{"compound": "GeSeS", "space_group": "P-4m2", "method": "rev-vdW-DF2", "remark": "doubtful: the cell is unstable against strain in DFT", "bulk modulus B0 [GPa]": 32}
{"compound": "MoTlOCl₄", "space_group": "No. 5", "system": "uniaxial strain ε = +2% along [001]", "method": "rev-vdW-DF2", "largest local spin magnetic moment μ_spin [μ_B]": 0.772, "strain-induced change in total energy [meV atom⁻¹]": 0.732, "uniaxial stress (tension positive) [GPa]": 0.578}
{"compound": "wolframite indium tantalate", "space_group": "No. 13", "system": "uniaxial strain ε = -2% along [100]", "method": "HSE06@PBE", "computed bandgap [eV]": 5.52}
{"compound": "NbVO5", "space_group": "Cc", "system": "+3% uniaxial strain along [010], other dimensions held", "method": "r²SCAN", "hole effective mass (harmonic mean over directions) [m_0]": 2.468, "strain-induced change in total energy [meV atom⁻¹]": 5.530, "uniaxial stress (tension positive) [GPa]": 5.689}
{"compound": "U₂Rh₂In", "space_group": "No. 127", "method": "PBEsol", "enthalpy of formation [eV/atom]": -0.28}
{"compound": "FeCu₂Au", "space_group": "No. 166", "system": "lattice fixed to that of FePd₂Au", "method": "PBEsol", "remark": "doubtful: the k-mesh, or the interpolation on it, may be too coarse", "MCA energy (positive for easy-axis anisotropy) [meV atom⁻¹]": 0.024, "MAE density (easy axis if positive) [MJ/m³]": 0.269}
{"compound": "RuMn₃Ag₂", "space_group": "No. 6", "method": "PBEsol", "density of electronic states g(E) within roughly 0.2 eV on either side of the Fermi level [states/eV per atom]": 1.051, "spin polarization P close to the Fermi level [%]": -6.47, "largest local spin magnetic moment μ_spin [μ_B]": 3.514}
{"compound": "Ba2YAuO6", "space_group": "P4/mmm", "system": "P4/mmm order with 67% unlike pairs", "method": "r²SCAN", "remark": "doubtful", "density of electronic states g(E) within roughly 0.4 eV on either side of the Fermi level [states/eV per atom]": 0.667}
{"compound": "Zr₂VNiGe₂", "space_group": "No. 115", "method": "r²SCAN", "remark": "doubtful", "volume per atom [Å3/atom]": 16.5}
{"compound": "Fe3Pt2", "space_group": "P63/mmc", "method": "PBEsol+SOC", "magnetic moment per atom [Bohr magnetons per atom]": 1.97}
{"compound": "Pb₃Zn₅S₆Te₂", "space_group": "No. 156", "system": "lattice fixed to that of Cd₃Zn₅S₆Te₂", "method": "r²SCAN", "average nearest-neighbor distance ⟨dNN⟩ [Å]": 2.404, "average of the 4 shortest interatomic distances from the Pb site [Å]": 2.721}
{"compound": "MnFe4Pt3", "space_group": "Pm", "system": "+1% biaxial strain in the (001) plane", "method": "SevenNet-0 (machine-learned potential)", "volume per atom [Å3/atom]": 13.0}
{"compound": "TaSiGe", "space_group": "No. 151", "system": "uniaxial strain ε = -0.8% along [0001]", "method": "HSE06", "volume per atom [Å3/atom]": 15.1}
{"compound": "C₄N₅S₃", "space_group": "No. 2", "method": "HSE06+D3(BJ)", "enthalpy of formation [eV/atom]": 0.35}
{"compound": "K₂ZnCoH₆", "space_group": "No. 164", "method": "PBEsol", "computed bandgap [eV]": 0.00}
{"compound": "SrPb5Se6", "space_group": "C2/m", "method": "PET-OMat-S (machine-learned potential)", "remark": "without LO-TO splitting", "highest-frequency Γ mode without LO–TO splitting [cm⁻¹]": 141}
{"compound": "BaLaNiRuO₆", "space_group": "No. 82", "method": "r²SCAN", "magnetic moment per atom [Bohr magnetons per atom]": 0.50}
{"compound": "MnPt₇", "space_group": "No. 139", "system": "uniaxial strain ε = +1.5% along [001]", "method": "PBEsol+DMFT", "computed bandgap [eV]": 0.00}
{"compound": "MgSiB4", "space_group": "P6/mmm", "system": "on the lattice of MgAlB4", "method": "HSE06", "computed bandgap [eV]": 0.00}
{"compound": "AlBiO₃", "space_group": "No. 12", "system": "(001) plane strained biaxially by -1%", "method": "PBEsol", "strong-absorption onset (α = 10 μm⁻¹) [eV]": 3.162, "reflectivity R(λ = 589 nm) [%]": 20.38, "optical constant n at 589 nm": 2.646, "extinction coefficient at 589 nm": 0.000, "optical constant n at 193 nm": 2.010, "extinction coefficient at 193 nm": 1.438}
{"compound": "PtCuGaCd", "space_group": "No. 216", "method": "HSE06", "c44 [GPa]": 26.18, "VRH Poisson's ratio": 0.459}
{"compound": "Hg₄Zn₂S₃Te₃", "space_group": "No. 156", "system": "pressure: 4.5 GPa", "method": "B3LYP", "computed bandgap [eV]": 0.60}
{"compound": "BaSrRhH₅", "space_group": "No. 44", "system": "uniaxial strain ε = -2.4% along [100]", "method": "vdW-DF-cx", "hole effective mass (harmonic mean over directions) [m_0]": 1.458, "strain-induced change in total energy [meV atom⁻¹]": 1.372, "uniaxial stress (tension positive) [GPa]": -1.287}
{"compound": "In2BP2As", "space_group": "I-4m2", "method": "PBEsol", "volume per atom [Å3/atom]": 20.8}
{"compound": "Cd₃Zn₃S₂Se₄", "space_group": "No. 156", "method": "Stillinger-Weber (force field)", "shear modulus (VRH average) [GPa]": 33.89, "polycrystalline Young's modulus (Hill) [GPa]": 86.36, "c11 [GPa]": 116.8, "c12 [GPa]": 42.54, "c13 [GPa]": 36.50, "c33 [GPa]": 109.7}
{"compound": "Li₂MgI₄", "space_group": "No. 65", "method": "vdW-DF2", "bulk modulus B0 [GPa]": 20}
{"compound": "BeGa₂Te₄", "space_group": "No. 82", "system": "(001) plane strained biaxially by +2%", "method": "HSE06", "lattice parameter a [Å]": 5.956, "lattice parameter c [Å]": 11.59, "calculated density [g/cm3]": 5.324, "average nearest-neighbor distance ⟨dNN⟩ [Å]": 2.531, "smallest first-neighbour distance of gallium [Å]": 2.638, "longest Ga bond length in the first coordination shell [Å]": 2.661}
{"compound": "Cu₂NiSnO₄", "space_group": "No. 10", "system": "++−− spin pattern", "method": "PBEsol", "largest local spin magnetic moment μ_spin [μ_B]": 1.490, "magnetic energy difference E − E(FM start) [meV per Ni atom]": -8.228}
{"compound": "Nb₃Ag", "space_group": "No. 129", "method": "PET-OMat-S (machine-learned potential)", "lowest ω_opt(Γ) (< 0 if imaginary) [cm⁻¹]": 33.97}
{"compound": "Ir2Pb5", "space_group": "C2/c", "method": "HSE06", "density of electronic states g(E) within roughly 0.4 eV on either side of the Fermi level [states/eV per atom]": 0.408}
{"compound": "HgCdSeTe", "space_group": "No. 42", "method": "HSE06", "computed bandgap [eV]": 0.57}
{"compound": "In₃Ga₃N₂As₄", "space_group": "No. 156", "method": "BLYP", "volume per atom [Å3/atom]": 23.5}